[HSE] trigonal La2TeS2 [P-3m1]: calculated electronic band gap = 2.60 eV
[GW (G0W0 from r²SCAN)] CdZn3O4 [Pmn21]: quasiparticle weight at the valence band maximum = 0.73, quasi-particle pole strength at the conduction band bottom = 0.80
[r²SCAN] orthorhombic HfZr2P [Cmcm]: average QTAIM atomic volume of Hf = 20.2 Å3, average QTAIM atomic volume of Zr = 18.4 Å3, average QTAIM atomic volume of P = 22.1 Å3
[r²SCAN] cubic MgGa7 [Fm-3m]: lightness (L*) = 96, CIELAB a* (+ red, − green) = 1, CIELAB b* = -1, colour coordinate C* (CIELAB) = 1
[HSE] monoclinic MgCrPuO6 [P2_1/c]: calculated electronic band gap = 2.51 eV
[r²SCAN] tetragonal Pd2Pt9Cu [P4/mmm]: saturation magnetic polarisation Js = 0.042 T, electron spin polarisation at εF = -11 %
[r²SCAN + SOC] triclinic C9H11BO4 [P-1]: hole-band spin splitting = 0.00 meV, spin-splitting parameter α of the valence band = 0.00 eV Å, magnitude of the conduction-band spin splitting = 0.00 meV, conduction-band spin-splitting constant α = 0.00 eV Å
[r²SCAN] hexagonal LaPtAs [P6_3/mmc]: unscreened plasma energy of the conduction electrons = 1.60 eV, lowest of the three principal unscreened plasma energies = 1.20 eV, ħω of the lowest plasmon = 13.39 eV, percentage of solar radiation absorbed by an opaque slab = 55 %, T_lum (film thickness 10 nm) = 32 %, width of the photon-energy range with hyperbolic dispersion = 0.00 eV
[HSE] monoclinic Ag3AsSe3 [C2/c]: calculated electronic band gap = 2.01 eV
[r²SCAN] triclinic BaHf15O31 [P1]: average volume per atom = 12.0 Å^3/atom
[r²SCAN] rhombohedral Mg2CuAu4Sn [R-3m]: ρλ along the worst axis = 12.1 ×10⁻¹⁶ Ω m²
[r²SCAN+U] triclinic Y2ZnCrO6 [P-1]: elastic stiffness C45 = 2.7 GPa, elastic stiffness C46 = 0.7 GPa, elastic stiffness C56 = -6.6 GPa
[r²SCAN] orthorhombic Cu2Cr3NbS8 [P222_1]: max. atomic-sphere spin moment ms = 2.75 μB, stabilization energy of the best altermagnetic state over the best competing magnetic state = -15 meV per magnetic atom
[r²SCAN] tetragonal Ca2MgSbN [P4/mmm]: lightness (L*) = 62, CIELAB a* (+ red, − green) = 0.00, CIELAB b* = -6, colour coordinate C* (CIELAB) = 6
[r²SCAN] Mg2InGa [Fm-3m]: real part of the dielectric function at 633 nm = -17, imaginary permittivity ε″ at 633 nm = 2.5
[r²SCAN] LiNbO3-type lithium metatantalate: K0 = 133 GPa [experimental value: bulk modulus 125.9 GPa (single crystal, 298 K, constant E, Reuss value from measured single-crystal elastic constants)]